Q: What does HSE06 hybrid DFT give for a C-on-B substitution next to a B-site vacancy in h-boron nitride [P63/mmc] (at the measured lattice, charge -1, spin 1/2, about Cs symmetry, nucleus: B with 3 N at 1.39 to 1.47 Å, 1.39 Å from the atom with the most spin) (remark: in a test radical the isotropic part was over 25% off the all-electron value)?
A: The isotropic ¹¹B hyperfine coupling constant is -8.58 MHz and the dipolar hyperfine coupling T of ¹¹B (A∥ = a_iso + 2T) is 3.39 MHz.